CuAl<sub>2</sub>PS<sub>2</sub> (I-4m2)
functional: LAK
hole mass (harmonic mean over directions): 0.882 m_e

Sc<sub>3</sub>AlO<sub>6</sub> (P-3m1)
functional: LDA
hole mass (harmonic mean over directions): 0.886 m_e

Cs<sub>3</sub>K<sub>2</sub>AuSb<sub>2</sub> (R-3m)
functional: r2SCAN
hole mass (harmonic mean over directions): 0.988 m_e

SnPbAuBr<sub>7</sub> (P1)
functional: vdW-DF-cx
remark: doubtful
hole mass (harmonic mean over directions): 1.162 m_e

SnPbSi2O8 (Cmmm)
functional: r2SCAN
hole mass (harmonic mean over directions): 1.469 m_e

CaLa<sub>2</sub>SnO<sub>6</sub> (R3)
functional: r2SCAN+D3(BJ)
hole mass (harmonic mean over directions): 1.433 m_e

RbLiS (P4/nmm)
functional: PBEsol
hole mass (harmonic mean over directions): 1.047 m_e
shear modulus (Hill average): 16.78 GPa
Young's modulus (Hill average): 41.75 GPa
elastic constant C11: 54.30 GPa
elastic constant C12: 13.20 GPa

MgSi<sub>2</sub>O<sub>5</sub> (Cmcm)
functional: r2SCAN
hole mass (harmonic mean over directions): 2.815 m_e

ScRhZn<sub>3</sub>Cd (R3m)
functional: r2SCAN
hole mass (harmonic mean over directions): 0.148 m_e

Na<sub>2</sub>H<sub>2</sub>S (C2/c)
functional: mTASK
remark: doubtful
hole mass (harmonic mean over directions): 3.747 m_e

Al4PAs2Sb (P-4m2)
functional: PBEsol
remark: doubtful
hole mass (harmonic mean over directions): 0.251 m_e

RbAuSeTe<sub>2</sub> (C2/c)
functional: PBEsol
hole mass (harmonic mean over directions): 0.465 m_e
shear modulus (Hill average): 5.82 GPa
Young's modulus (Hill average): 15.65 GPa
Poisson's ratio (Hill average): 0.344
longitudinal speed of sound in a polycrystal: 1.991 km/s